DFT results

* Sb2O3 (Pccn), -2.25% uniaxial strain along [001]: DFT (PBEsol) calculated smallest direct gap 1.831 eV; vs experimental value: unstrained Sb2O3 (orthorhombic, Pccn): optical gap 3.3 eV